crystal & symmetry & system & theory & result \\
\hline
Pt2CuAl & I4/mmm & neutral vacancy on the Pt sublattice (VPt), supercell size: 32 atoms & AM05 & density of states within about 0.4 eV of the Fermi energy 0.265 states/eV per atom \\
Sr2RhPt3Si4 & P-4m2 & La replacing Sr (LaSr), substituted fraction x = 1/8 & r²SCAN & density of states within about 0.4 eV of the Fermi energy 0.455 states/eV per atom \\
Si7C3 & Cm & Sb replacing Si (SbSi) (site 4 of 7), substituted fraction x = 1/21 & SG4 & density of states within about 0.4 eV of the Fermi energy 0.167 states/eV per atom \\
MgRuIn2 & Cmcm & Fe replacing Ru (FeRu), substituted fraction x = 1/6 & r2SCAN+rVV10 & density of states within about 0.4 eV of the Fermi energy 0.449 states/eV per atom; spin polarisation in the vicinity of the Fermi level 3.53 %; total magnetization of the cell 3.001 μB; largest atomic spin magnetic moment 3.002 μB \\